Simulation summary

[DD-PBE0 on HSE06 geometries] indium gallium zinc oxide (InGaZnO4) [No. 10], nitrogen–aluminum complex (N_O–Al_Zn), Ga and Zn ordered in rows, charge +1, spin 1/2, on the O site with 2 Ga and 2 Zn at a mean 2.03 Å, about Cs symmetry, nucleus: Zn with 4 O at 1.93 to 2.03 Å, 2.55 Å from the atom with the most spin (remark: the isotropic part lacks core polarization): isotropic part of the zinc-67 hyperfine coupling = -15.7 MHz, b(⁶⁷Zn) (hyperfine convention A∥ = a + 2b) = 2.06 MHz
[DD-PBE0 on HSE06 geometries] wurtzite ZnO [P63mc], Mg on Zn's site next to a vacancy of Zn, charge 0, spin 1, about C1 symmetry, nucleus: Zn with 4 O at 1.94 to 2.00 Å, 3.97 Å from the atom with the most spin (remark: the isotropic part lacks core polarization): isotropic part of the zinc-67 hyperfine coupling = -9.87 MHz, b(⁶⁷Zn) (hyperfine convention A∥ = a + 2b) = -0.99 MHz